Calculated properties

## amorphous Ga2O3, O atom (bonded to 3 Ga; 3.28 Å from the defect) at an O vacancy (charge 0; the missing O was bonded to 3 Ga; nearest metals Ga at 1.4 Å, Ga at 1.8 Å, Ga at 2.2 Å, Ga at 2.8 Å and Ga at 3.0 Å)
LAK on r²SCAN geometries results
remark: such values missed their lab check; a learned potential made the glass
NQCC C_Q for ¹⁷O: 5.41 MHz

## a-SiO2 (free OH areal density 1.4 nm⁻²), one impact of a neutral 50 eV Ar atom, incidence at 75° to the normal, projectile path 1.09 Å from O 0.7 Å under the surface top and 0.87 Å from Si 1.7 Å under the surface top, 0 K slab, depths from the highest atom of the host, negative above it
r²SCAN molecular dynamics results
remark: the total energy wasn't well conserved; one trajectory, not a mean; a learned potential made the glass
ΔE_pot(t = 0.8 fs): -0.01 eV
ΔE_pot(t = 5 fs): -0.01 eV
ΔE_pot(t = 9.2 fs): -0.02 eV
ΔE_pot(t = 13.4 fs): -0.03 eV
ΔE_pot(t = 17.6 fs): -0.04 eV
ΔE_pot(t = 21.7 fs): -0.04 eV

## interstitial H2 in amorphous InGaZnO_x (In:Ga:Zn = 5:1:3), sites beside voids, averaged
hybrid DFT (HSE06) results
remark: a learned potential made the glass; not checked against measurements
minimum Ea for one intersite jump of H2 (q = 0): 1.07 eV

## AlN, C-for-N substitution, q = +5, C relaxed off-site to a vacancy–interstitial-like geometry, no electron–phonon scattering, defect density 1e20 cm⁻³
r²SCAN + T-matrix and Boltzmann transport results
remark: this method missed its lab check on dopants that give free carriers; the defect's scattering is probably a little low
average rate of phonon scattering by defects at 2 THz: 2.8 ns⁻¹
average rate of phonon scattering by defects at 3 THz: 17 ns⁻¹
average rate of phonon scattering by defects at 4 THz: 72 ns⁻¹
average rate of phonon scattering by defects at 6 THz: 400 ns⁻¹
average rate of phonon scattering by defects at 8 THz: 300 ns⁻¹
average rate of phonon scattering by defects at 12 THz: 270 ns⁻¹

## reaction CH3OH* → CH2OH* + H* on Ru(0001) precovered with 0.6 p-cymene per nm², 1.59 nm² cell, cymene: p-cymene
harmonic transition-state theory on r²SCAN+rVV10//rev-vdW-DF2 results
remark: the same calculation in rev-vdW-DF2 missed its lab check on clean surfaces' barriers
base-10 logarithm of the forward reaction rate constant in s⁻¹ at 200 °C: 6.5
base-10 logarithm of the forward reaction rate constant in s⁻¹ at 300 °C: 7.5
base-10 logarithm of the forward reaction rate constant in s⁻¹ at 400 °C: 8.2
300 °C reverse rate constant per site at unit coverages, log10(k/s⁻¹): 4.4

## Si4O5N2-covered Si(001), Si atom (bonded to 3 O at 1.64 to 1.66 Å and 1 Si at 2.48 Å; 1.3 Å from the defect's centre; 4.2 Å into the amorphous Si4O5N2 from the interface) at an O vacancy (charge 0; 4.2 Å into the amorphous Si4O5N2 from the interface) in a stack
r²SCAN ΔSCF on HSE06 geometries results
remark: atoms' shifts narrowly missed their lab check; one small model of the interface; the frozen core made Si's shifts 12% too large in test molecules
Si 2p core-level shift (CLS) referenced to the same atom in the defect-free cell: -0.64 eV

## HfZrO4 (Pc), W on Hf's site next to a vacancy of O, polar orthorhombic phase, Hf and Zr in alternate (001) planes, charge +3, spin 1/2, on the O site with 2 Hf and 2 Zr at a mean 2.19 Å, about C1 symmetry, nucleus: O with 1 W at 1.95 Å, 2 Zr at 2.12 to 2.32 Å and 1 Hf at 2.64 Å, 1.95 Å from the atom with the most spin
PBEsol on HSE06 geometries results
Fermi contact hyperfine coupling a_iso of ¹⁷O: 1.61 MHz
¹⁷O dipolar hyperfine coupling T (A∥ = a_iso + 2T): -7.23 MHz
¹⁷O quadrupole coupling constant: 1.85 MHz
spin density integrated over the atom's Voronoi cell: 0.059 electrons

## N2 adsorbed on CO-precovered Mo(110) with 10.7 CO per nm², surface cell area 1.12 nm²
RPBE//rev-vdW-DF2 results
remark: the same calculation in rev-vdW-DF2 missed its lab check on clean surfaces; the layer rearranges into a higher form than its reference, and a lower one may exist
adsorption energy, with more negative values meaning stronger binding: 1.14 eV
ΔE_ads relative to the clean surface (positive = weaker adsorption): 1.91 eV

## amorphous In-Ga-Zn oxide (In:Ga:Zn = 1:2:1), O atom (bonded to 1 In and 2 Ga; 3.21 Å from the defect) at interstitial H (charge +1; as a hydroxyl; nearest metals Ga at 2.3 Å, Ga at 2.6 Å, In at 2.7 Å, Ga at 2.8 Å and In at 3.0 Å)
DFT (r2SCAN) results
remark: not checked against measurements; a learned potential made the glass; without the cell's charged background, about 0.2 eV higher per unit of positive charge; with the core hole its sign may differ
initial-state O 1s binding energy relative to the average for oxygen in the defect-free film: 0.17 eV
initial-state contribution to the O 1s binding energy shift, referenced to the same atom with no defect present: 0.19 eV

## cubic NiAl (Pm-3m, no. 221), Y diffusing by the vacancy mechanism, from Y_Ni plus V_Ni, ground-state pair has Y moved to the Al sublattice, rich-limit chemical potentials from the elements or vanishing vacancy formation energy, competing compounds neglected
PBEsol on r²SCAN geometries results
remark: the same calculation in r2SCAN missed its lab check; may not be converged with the cell's size; an upper bound; diffusion in real samples may be far faster
diffusion activation energy at the equilibrium vacancy concentration under Ni-rich conditions: 3.26 eV
diffusion activation energy at the equilibrium vacancy concentration under Al-rich conditions: 2.14 eV

## hydroxylated α-Al2O3(0001) (15.3 bridging OH/nm²), band of the O-H stretch of OH bonded to two Al (the higher in wavenumber of 2 such; 3 modes per cell) at the reacting site before the step O-H* + SiPh(OMe)3 → O-SiPh(OMe)2* + MeOH, cell area 1.4 nm²
r²SCAN+rVV10 results
remark: not checked against measurements
IR intensity per cell with the field normal to the surface: 37 km/mol

## the gas-phase ligand exchange ReF6 + Al(CH3)2Cl → ReClF5 + Al(CH3)2F
ωB97M-V//ωB97X-D3(BJ) results
ratio of the Eckart tunneling-corrected to the uncorrected rate constant for the highest TS at 100 °C: 1
ratio of the Eckart tunneling-corrected to the uncorrected rate constant for the highest TS at 200 °C: 1
ratio of the Eckart tunneling-corrected to the uncorrected rate constant for the highest TS at 300 °C: 1
ratio of the Eckart tunneling-corrected to the uncorrected rate constant for the highest TS at 400 °C: 1

## HCO* dissociation to CO* + H* on the Ti5Si3(0001) surface exposing both Si and Ti
harmonic transition-state theory on r²SCAN+rVV10//rev-vdW-DF2 results
remark: the same calculation in rev-vdW-DF2 missed its lab check on barriers; run without spin, with rev-vdW-DF2's change with spin added; the program warned about an electronic state
base-10 logarithm of the forward reaction rate constant in s⁻¹ at 200 °C: 2.5
base-10 logarithm of the forward reaction rate constant in s⁻¹ at 300 °C: 4.4
base-10 logarithm of the forward reaction rate constant in s⁻¹ at 400 °C: 5.8
300 °C reverse rate constant per site at unit coverages, log10(k/s⁻¹): -1.6

## bare w-ZnO(10-10), ordered monolayer of C6H6O (R-OH → RO* + H*, R = phenyl, H* on a surface anion)
r²SCAN+rVV10 on rev-vdW-DF2 geometries results
remark: this kind of calculation missed its lab check
grafting density σ with minimum energy per molecule (σ = 2.39, 2.98 or 3.98): 2.98 molecules/nm²

## (110) CuCl, reaction Cu(N2H4)* + N2H4(g) → Cu(N2H4)2* at a top Cu atom (originally bonded to 3 Cl), 1.60 nm² surface cell
rev-vdW-DF2//r²SCAN+rVV10 results
remark: not checked against measurements; the whole slab distorted, so it may not be the real surface
ΔE of ligand uptake: -1.19 eV

## Mg substituted at the Pd position in non-crystalline Pd80Si20, averaged over sites
RPBE on r²SCAN geometries results
remark: not checked against measurements; a learned potential made the glass; only 1 site gave a value; sites were chosen for an easy hop of the host's atom
barrier to jump into a neighbouring Pd vacancy: 0.16 eV